the aqueous cleavage of the Si-N bond of Si(NH2)(OH)2-N(SiH3)2 (a cluster model of silicon nitride) by HO2⁻ (keeping its O-O bond), 3 further explicit waters, etchant at 1 mol/L, associative path / PBE0-D3(BJ)/SMD//B3LYP-D4 (remark: this method missed its lab check) / Gibbs energy of the reactant complex relative to the separated reactants (25 °C) -17.2 kJ/mol / Gibbs energy of the first transition state relative to the separated reactants (Si-O forms, 25 °C) 41.8 kJ/mol / Gibbs energy of the first intermediate relative to the separated reactants (adduct, 25 °C) 21.4 kJ/mol / Gibbs energy of the second transition state relative to the separated reactants (H transfer, 25 °C) 28.8 kJ/mol / Gibbs energy of the second intermediate relative to the separated reactants (adduct, 25 °C) 12.9 kJ/mol / Gibbs energy of the third transition state relative to the separated reactants (Si-O forms, 25 °C) 44.9 kJ/mol
the aqueous cleavage of the Mo-N bond of MoO2(OH)-NHMoO2OH (a cluster model of the oxidised surface of a nitride of Mo) by acid hydrolysis with H3O⁺, 3 further explicit waters, etchant at 1 mol/L, hydrolysis / r2SCAN-D4/SMD//B3LYP-D4 (remark: this method missed its lab check; the change with temperature is unreliable; the metal has fewer neighbors than in many solids, so may react far more easily than its film; the metal may hold too few waters; ωB97M-V's barriers on metals are below measured ones; forms with a further bridge, which can be much lower, were left out) / log10 of the Eyring rate per bond in s⁻¹ (80 °C, 1 mol/L of etchant) 7.5 / log10 of the Eyring rate per bond in s⁻¹ (160 °C, 1 mol/L of etchant) 6.5
reaction Ir(CH2CHCHCH2)(Cp)* + O* → Ir(CH2CHCHCH2)* + cyclo[CH(O)CHCHCHCH]* on Ir(111) precovered with 7.4 O per nm², 1.61 nm² cell / optB88-vdW//rev-vdW-DF2 (remark: the same calculation in rev-vdW-DF2 missed its lab check on clean surfaces' barriers; the barrier may be too high, as the path starts above the reactants' lowest state; the path may rise further; only an estimate, as no saddle converged) / activation barrier from the separately adsorbed reactants 2.35 eV
an O vacancy with added N near the interface of amorphous Al2O3 on bixbyite In2O3(001), 1.2 Å into the amorphous Al2O3 from interface 1 / HISS (remark: one site in one model; a metastable level in HSE06; includes a wider rearrangement of the stack; the same calculation in HSE06 missed its lab check) / transition level above valence band of bixbyite In2O3 (+4/+3) 3.05 eV / transition level above valence band of bixbyite In2O3 (+3/+2) 1.85 eV
the reaction Mo(cyclo[C(CH2CH2)CHCHCHCH])* → Mo* + cyclo[C(CH2CH2)CHCHCHCH]* on Mo(110) / r2SCAN+rVV10//rev-vdW-DF2 (remark: the same calculation in rev-vdW-DF2 missed its lab check; an adsorbate's ring lies on the surface, and has nearly left its metal; the barrier may be far too high, as the path may not begin at the reactant's lowest pose) / activation barrier from the adsorbed reactant 0.52 eV
Cl:Si0.5Ge0.5(100)-(2×1) with both atoms of every dimer singly Cl-terminated, surface Cl atom (bonded to Zn of the adsorbate; 0.8 Å below the adsorbate-free surface's top heavy atom) beside reacted ZnEt2 (split into C2H5ClZn (with Cl from the slab, on Cl) and C2H5 (on Ge)), coverage 0.82 per nm² / r2SCAN+rVV10 (remark: one random arrangement of the alloy; other products may be lower) / bond length Cl-Zn (to the adsorbate) 2.17 Å
bare m-HfO2(-111), reaction TaCl5 → TaCl4* + Cl* (dissociative adsorption), 1.31 nm² cell / r2SCAN+rVV10 (remark: not checked against measurements) / adsorption energy before reaction (negative if bound) -3.53 eV / reaction energy (from the separated reactants to the product) -3.72 eV / reaction energy (from the separated reactants to the product, at the best site found) -3.94 eV
reaction Ru(CH2CHCHCH2)(PhEt)(g) + 4 CH3CH2OH(g) → Ru(s) + 4 CH3CHO(g) + 6 C2H4(g), PhEt: ethylbenzene / optB88-vdW//rev-vdW-DF2 (remark: this method missed its lab check, putting depositions too far uphill) / electronic reaction energy 4.22 eV / reaction free energy with each gas at 1 bar (200 °C) -0.59 eV / reaction free energy with each gas at 1 bar (300 °C) -1.45 eV / reaction free energy with each gas at 1 bar (400 °C) -2.31 eV
amorphous indium gallium oxide with an atomic In:Ga ratio of 1:1, O atom (neighbours Ga at 1.87 Å (which has 4 O), Ga at 1.99 Å (5 O), In at 2.06 Å (4 O); 3.91 Å from the defect) at an O vacancy (charge 0; the missing O was bonded to 3 Ga; nearest metals Ga at 1.4 Å, Ga at 1.9 Å, Ga at 2.3 Å, In at 3.4 Å and Ga at 3.7 Å), 1 eV broadening, energy scale calibrated to ZnO's measured peak / r2SCAN with half a core hole (remark: such values missed their lab check; a learned potential made the glass) / onset of the O K-edge absorption (where the cross-section reaches 0.25 Mb) 531.89 eV / centroid of the O K-edge absorption (over 528 to 548 eV) 539.24 eV / peak energy of the O K-edge absorption (1st of 5 peaks) 534.5 eV / peak energy of the O K-edge absorption (2nd of 5 peaks) 536.0 eV / peak energy of the O K-edge absorption (3rd of 5 peaks) 537.8 eV / peak energy of the O K-edge absorption (4th of 5 peaks) 540.6 eV
N vacancy near the interface of Si3N4 deposited on the polar faces of Al0.25Ga0.75N, 1.2 Å into the amorphous Si3N4 from interface 1, the metal face, (0001), of Al0.25Ga0.75N against Si3N4 / TASK (remark: one site in one model; the same calculation in HSE06 missed its lab check) / transition level above valence band of Al0.25Ga0.75N (+1/0) 2.59 eV / transition level above valence band of Al0.25Ga0.75N (0/-1) 2.73 eV
Si36O75H6 model of amorphous SiO2 with a 1:6 OH-to-Si ratio, reaction Si-O + HBr → Si-Br + H-O of one molecule with one Si-O bond, at one 1.59 Å bond picked as typical, with the attacked Si bonded to 4 O, and the leaving O to 2 Si at an angle of 172° to the bond / transition-state theory on r2SCAN+rVV10 (remark: not checked against measurements; the glass is a bond-switching model; rough, as the saddle's unstable mode wasn't resolved; the attacked bond doesn't fully break; no tunnelling or back reaction) / log10 of the prefactor in s⁻¹ (including the zero-point term, 25 °C) 11.2 / log10 of the rate constant in s⁻¹ (once the molecule is beside the bond, 400 °C) 3.5 / log10 of the rate per bond in s⁻¹ (in equilibrium with the gas at 1 bar, 400 °C) -8.3 / log10 of the prefactor in s⁻¹ (including the zero-point term, 400 °C) 11.8 / log10 of the rate constant in s⁻¹ (once the molecule is beside the bond, 900 °C) 7.2 / log10 of the rate per bond in s⁻¹ (in equilibrium with the gas at 1 bar, 900 °C) -2.7
N atom adsorbed on bare NiO(100), coverage 0.73 per nm² / r2SCAN+rVV10 (remark: no Hubbard U; a bond of the surface opens) / net Bader charge on the adsorbate -0.49 e / vacuum level shift on adsorption 0.06 eV / magnitude of the adsorbate's Hirshfeld spin moment 0.40 μB
β-Si3N4(0001) with respective NH2 and NH surface densities of 6.0 and 6.0 nm⁻², reaction N-H* + SiH2(NMe2)2 → N-SiH2(NMe2)* + HNMe2 (first ligand exchange), 1.50 nm² cell / r2SCAN+rVV10 / highest occupied level of the slab (after the step, with any gaseous product gone, relative to vacuum) -4.49 eV / lowest unoccupied level of the slab (after the step, with any gaseous product gone, relative to vacuum) -0.68 eV / change in the cell's outward dipole (after the step, with any gaseous product gone, from the surface before the step) -0.20 e Å
a shorted capacitor of wurtzite ZnO (0001) between CoAl(110) electrodes, 8 cation planes thick, CsCl-type CoAl strained to fit the film, single domain / PBEsol with a finer k-mesh on r2SCAN+rVV10 geometries (remark: the same calculation in r2SCAN+rVV10 missed its lab check; an interface reacted; carriers spilled into the film in r2SCAN+rVV10, so barriers and fields reflect a pinned band edge, not the interface; includes any change in the interface's bonding) / change in the electron barrier on polarization switching (pointing away from the electrode minus toward it) -0.96 eV
PF3 adsorbed on Ru/Si-terminated CsCl-type RuSi(110) precovered with 6.2 P per nm², 0.97 nm² cell / optB88-vdW//rev-vdW-DF2 (remark: the same calculation in rev-vdW-DF2 missed its lab check on clean surfaces) / adsorption energy (negative if bound) -0.79 eV / change in adsorption energy from the clean surface (positive if weaker) 0.74 eV
orthorhombic Sb2Se3 (Pnma), vanadium (V, which isn't a vacancy) on Sb's site, on the 4c site with 5 Se neighbours at a mean 2.84 Å / r2SCAN+rVV10 with HSE06 band edges (remark: such peaks were too low in GaN; this method missed its lab check on levels) / emission peak if radiative (hole capture at charge -1) 0.63 eV
4H-SiC (P63mc), Cu on Si's site, 4H polytype, hexagonal (h) Si site, charge -2, 1 unpaired electron, no free-carrier scattering, 1e20 defects/cm³, averaged over directions / r2SCAN + T-matrix and Boltzmann transport (remark: this method missed its lab check on dopants that give free carriers; leaves out scattering by the defect's spin or reorientation; rough, as its electronic state depends on the k-points; sensitive to a small gap between the defect's levels) / lattice thermal conductivity at 300 K (with only the defect's mass change) 254 W/(m K)
•N≡Ga3 dangling bond with an added F, near the interface of Al2O3 on GaN(0001), 1.2 Å into the GaN from interface 2, the N face, (000-1), of GaN against Al2O3 / hybrid DFT (HSE06) (remark: one site in one model; the site was built around H, so may be tight; a lower structure may be missing; the passivant doesn't stay bonded at the defect; the defect moves or rebonds away from this site; its depth differs with its charge; not checked against measurements) / passivation reaction energy (negative if exothermic) exchanging atoms with F2 molecules (Fermi level at mid-gap of GaN) -2.24 eV / passivation reaction energy (negative if exothermic) from HF, releasing 1/2 H2 (Fermi level at mid-gap of GaN) 0.67 eV
α-quartz SiO2(0001) surface with a coverage of 9.7 F per nm², etch step (*O)2SiF2 + CF3(g) → (*O)SiF2(CF3) + *O• (CF3• breaking the Si-O back bond, from the Si side), 1.44 nm² cell / RPBE//r2SCAN+rVV10 (remark: r2SCAN+rVV10 missed its lab check on barriers; semilocal DFT tends to lower or remove radicals' barriers) / activation barrier (from the adsorbed state) 2.75 eV / transition-state energy (relative to the separated reactants) 2.93 eV / reverse barrier 0.04 eV / overall barrier (largest rise from any state to a later one) 2.93 eV
clean (010)-oriented NiSi surface (Pnma convention, b shorter than a and c), surface Si atom (bonded to 4 Ni and Si, and to O of the adsorbate; level with the adsorbate-free surface's top heavy atom) beside intact adsorbed SiMe3(OH), coverage 0.89 per nm² / PBEsol ΔSCF on r2SCAN+rVV10 geometries (remark: its lab check passed, but had no case like this; the thin slab distorts; the surface is metastable, as it has a lower form) / core-level Si 2p3/2 binding energy (from the Fermi level, calibrated to one measured line) 100.21 eV / core-level Si 2p3/2 binding-energy shift (relative to the substrate's own line) 0.45 eV
amorphous 1:4:1 indium-gallium-zinc oxide, O atom (neighbours Ga at 1.92 Å (which has 4 O), Zn at 1.95 Å (4 O), Ga at 2.00 Å (5 O), Ga at 2.01 Å (4 O); 2.87 Å from the defect) at an O vacancy (charge 0; the missing O was bonded to 2 Ga; nearest metals Ga at 1.7 Å, Ga at 1.7 Å, Zn at 2.7 Å, Ga at 2.9 Å and Zn at 3.1 Å) / LAK on r2SCAN geometries (remark: such values missed their lab check; a learned potential made the glass) / quadrupole coupling C_Q of ¹⁷O -1.92 MHz / field-gradient asymmetry η 0.23
tetragonal rutile SnO2, tin-site scandium, charge 0, spin 1/2, about Cs symmetry, nucleus: O with 2 Sn at 2.03 to 2.05 Å and 1 Sc at 2.09 Å, 2.95 Å from the atom with the most spin, mean of 2 alike / DD-PBE0 on HSE06 geometries / isotropic ¹⁷O hyperfine coupling a -3.76 MHz / axial ¹⁷O hyperfine coupling b (A∥ = a + 2b) -4.27 MHz / quadrupole coupling eQVzz/h of ¹⁷O 4.99 MHz / net spin on the atom (in its Voronoi cell) 0.023 electrons
gaseous MoCl5, name: molybdenum pentachloride / binary-encounter-Bethe (BEB) theory on G0W0 levels//ωB97X-D3(BJ) (remark: not checked against measurements) / total electron-impact ionization cross section at 70 eV 21.9 Å² / total electron-impact ionization cross section at 100 eV 20.9 Å² / total electron-impact ionization cross section at 200 eV 16.2 Å² / total electron-impact ionization cross section at 500 eV 9.32 Å² / total electron-impact ionization cross section at 1000 eV 5.60 Å²
ferroelectric o-phase (Pca21) Hf0.5Zr0.5O2 (001) layer between two grounded W (111) contacts, 8 cation planes thick, ordered alloy, bcc W strained to fit the film, abrupt single-domain model, polarization counted from cubic fluorite / RPBE on r2SCAN+rVV10 geometries (remark: the same calculation in HSE06 missed its lab check; the electrode is strained by up to 6.7%) / electron barrier (interface that the polarization points toward) 2.17 eV
diamond cubic Si (Fd-3m), pair made of a substitutional gallium impurity and a substitutional gold impurity, charge -1, spin 1/2, about Cs symmetry, nucleus: Si with 3 Si at 2.32 to 2.37 Å and 1 Au at 2.39 Å, with the most spin, mean of 2 alike / hybrid DFT (HSE06) / net spin on the atom (in its Voronoi cell) 0.192 electrons / net s spin on the atom (in its PAW sphere) 0.013 electrons / net p spin on the atom (in its PAW sphere) 0.071 electrons / net d spin on the atom (in its PAW sphere) 0.001 electrons
wurtzite GaN, pair made of gallium-site lithium and gallium-site germanium, charge +1, spin 1, about C1 symmetry, nucleus: Ga with 4 N at 1.92 to 1.96 Å, 1.94 Å from the atom with the most spin / DD-PBE0 on HSE06 geometries (remark: the isotropic part lacks core polarization) / isotropic ⁶⁹Ga hyperfine coupling a -49.3 MHz / axial ⁶⁹Ga hyperfine coupling b (A∥ = a + 2b) 0.66 MHz
TaAl3 (I4/mmm), D022 structure, in uniaxial strain normal to (100), lateral lattice held / DFT (r2SCAN) / stiffness of the softest long-wavelength acoustic wave (at 12% tensile strain) 37.4 GPa / stiffness of the softest long-wavelength acoustic wave (at 15% tensile strain) 17.2 GPa
CH4 adsorbed on Si-terminated C54-TiSi2(111) precovered with 10.3 CH3 per nm², 1.36 nm² cell / optB88-vdW//rev-vdW-DF2 (remark: the same calculation in rev-vdW-DF2 missed its lab check on clean surfaces; the surface itself rearranges; the layer rearranges into a lower form than its reference; the layer has a lower arrangement that the search missed; may include a further rebuilding of the surface) / adsorption energy (negative if bound) -0.20 eV / change in adsorption energy from the clean surface (positive if weaker) -0.03 eV
amorphous 3:1:1 indium-gallium-zinc oxide, O atom (bonded to 1 In and 3 Zn; 3.93 Å from the defect) at an O vacancy with one H 3.6 Å away (charge -1; as H on metal; the missing O was bonded to 2 In and 1 Zn; the metals nearest to the vacant site are In at 1.6 Å, In at 2.1 Å, In at 2.2 Å, Zn at 2.6 Å and Zn at 3.1 Å) / LAK on r2SCAN geometries (remark: such values missed their lab check; a learned potential made the glass; it may ionize in a larger cell; metals trap two of the electrons, and in HSE06 such forms are almost never as stable as charge +1; the sign means little, as η is near 1) / quadrupole coupling C_Q of ¹⁷O 2.30 MHz
the product complex of the gas-phase abstraction Ru(C2H5)Cp(CO)2 + F → Ru(CH3CH)Cp(CO)2 + HF, doublet / ωB97X-D3(BJ) / C-H distance (bond that the reaction breaks) 1.83 Å / C-H Mayer bond order (bond that the reaction breaks) 0.17 / F-H distance (bond that the reaction forms) 0.96 Å / F-H Mayer bond order (bond that the reaction forms) 0.86
single V atom on freestanding GaSe monolayer with one Se vacancy in the top Se layer / rev-vdW-DF2 on r2SCAN+rVV10 geometries (remark: not checked against measurements; assumes that the spin changes freely; leaving the opening costs more) / barrier to pass through the sheet from its deepest site 2.55 eV
H adatom on bare WC(0001), W-terminated / rev-vdW-DF2 (remark: the same calculation in r2SCAN+rVV10 missed its lab check on barriers) / hopping diffusion barrier in the easiest direction 0.359 eV